Formula  System  Theory  Remark  Result
initially bare diamond(100), with symmetric dimers (2×1), after adsorbing 7.9 Cl per nm²  reaction 1/2 Cl2(g) → Cl(surface), 1.01 nm² cell  rev-vdW-DF2//r2SCAN+rVV10  r2SCAN+rVV10 missed its lab check on metals; r2SCAN+rVV10's magnetism here may be an artefact  average reaction energy from zero to this coverage -2.03 eV; mean ΔE_rxn from 4.0 nm⁻² up to this coverage -1.92 eV
alpha-aluminum(III) oxide  Re_Al, charge -1, spin 1/2, about C1 symmetry, nucleus: O with 3 Al at 1.79 to 1.94 Å and 1 Re at 2.08 Å, 2.08 Å from the atom with the most spin  DFT-HSE06  -  isotropic hyperfine parameter a for ¹⁷O 2.60 MHz; A_dip(¹⁷O) (A∥ = A_iso + 2A_dip) -5.44 MHz; nuclear quadrupole coupling constant of ¹⁷O 2.54 MHz; η_EFG 0.60; Voronoi atomic spin population ρ 0.049 electrons; p contribution to the site's PAW-sphere spin magnetisation 0.013 electrons